Computed values

At the PBEsol level, Sn$_2$SiGe$_2$ (Imm2) shows a cell volume per atom of 26.6 Å^3/atom.
At the PET-OMat-S (machine-learned potential) level, Ni$_2$Ge (P6$_3$/mmc) shows a cell volume per atom of 11.8 Å^3/atom.
At the r²SCAN level, Ga$_2$AlN$_2$As (Cm) shows a cell volume per atom of 14.1 Å^3/atom.
At the LDA level, PdIn (Pm-3m) shows a cell volume per atom of 16.6 Å^3/atom.
According to HISS, Ta$_3$Ru$_4$Cu (Pmmm) has a cell volume per atom of 14.9 Å^3/atom.
At the r²SCAN level, In3GaP4 (Amm2) shows a cell volume per atom of 24.3 Å^3/atom.
According to PBEsol, LaSc$_5$Al$_4$ (P4/mmm) has a cell volume per atom of 20.7 Å^3/atom.
According to PBEsol, SrLaAgAl (F$\bar{4}$3m) has a cell volume per atom of 27.7 Å^3/atom.
At the LDA level, Cd$_4$S$_3$Te (Pm) shows a cell volume per atom of 25.8 Å^3/atom.
According to PBEsol, SrCaHgP$_2$ (Cmc2$_1$) has a cell volume per atom of 24.0 Å^3/atom.
At the PET-MAD-S 1.6 (machine-learned potential) level, In2Ga3Al2Sb7 (R3m) shows a cell volume per atom of 30.8 Å^3/atom.
At the PET-MAD-S 1.6 (machine-learned potential) level, L10 PtPd (P4/mmm) shows a cell volume per atom of 15.1 Å^3/atom.
According to HSE06, LaY$_3$Se$_8$ (Cm) has a cell volume per atom of 27.4 Å^3/atom.
At the HSE06 level, Ba$_8$SiGe$_3$O$_{16}$ (Pm) shows a cell volume per atom of 16.8 Å^3/atom.
According to HSE06, Au$_3$AsTe$_4$ (I$\bar{4}$2m) has a cell volume per atom of 30.5 Å^3/atom.
At the SevenNet-0 (machine-learned potential) level, BaVNiAs$_2$ (I$\bar{4}$m2) shows a cell volume per atom of 21.4 Å^3/atom.